Simulation summary

Crystal & Space group & System & Method & Remark & Result \\
\hline
Nb₂Au & P4/nmm & (100) slab, 6.7 Å thin film & HISS+SOC & - & electronic DOS in a window of about ±0.2 eV centered on the Fermi energy 0.607 states/eV per atom \\
Zr3TiCo4Ni4Zn4 & I-42m & - & SevenNet-0 (machine-learned potential) & doubtful: it relaxed to a cell whose proportions differ from the given one's by over 8% & shear modulus (VRH average) 25.01 GPa; Young's modulus (Voigt–Reuss–Hill average) 71.06 GPa; highest zone-center phonon frequency of the computed cell 232.8 cm-1; mixing energy relative to TiCoNiZn and ZrCoNiZn in the I4̄m2 structure -12.15 meV atom⁻¹; Poisson's ratio from the Hill-averaged bulk and shear moduli 0.421; longitudinal sound velocity vl (polycrystalline) 4.786 km/s \\